## near-interfacial V_O defect with one Cl atom added, a-Al₂O₃ on a-SiO₂, 0.6 Å into the amorphous Al2O3 from interface 1
HISS results
remark: one site in one model; includes a wider rearrangement of the stack; its depth differs with its charge; the same calculation in HSE06 missed its lab check
trap energy ET − EV for the +1/-1 transition, with respect to the a-Al₂O₃ valence band: 4.74 eV